When Ba2Gd2Cu2Ti2O11 [#26] is calculated with r2SCAN+U, the frequency of the lowest Γ-point optical mode is 56 cm-1. When Zr3SeS5 [#31] is calculated with r2SCAN+rVV10, the frequency of the lowest Γ-point optical mode is 30 cm-1, the highest Γ-point phonon frequency including LO–TO splitting is 404 cm-1, the static birefringence Δn(0) is 3.10 and the lowest IR-active phonon frequency is 83 cm-1. When MgV4O9 [#85] is calculated with r2SCAN+U, the frequency of the lowest Γ-point optical mode is 64 cm-1. When Gd2O3 [#12] is calculated with DFT (r2SCAN), the frequency of the lowest Γ-point optical mode is 27 cm-1. When Li2BaSn2Te4 [#166] is calculated with r2SCAN+rVV10, the frequency of the lowest Γ-point optical mode is 30 cm-1, the highest Γ-point phonon frequency including LO–TO splitting is 329 cm-1 and the mean wavenumber of the polar vibrational modes is 52 cm-1. When Si17C18 [#8] is calculated with DFT (r2SCAN), the frequency of the lowest Γ-point optical mode is 131 cm-1 and the highest Γ-point phonon frequency including LO–TO splitting is 982 cm-1. We ran r2SCAN+U on Mn2TiO6 [#136] and found that its frequency of the lowest Γ-point optical mode is 133 cm-1. When Gd2Ti2O7 [Fd-3m] is calculated with DFT (r2SCAN), the frequency of the lowest Γ-point optical mode is 9 cm-1.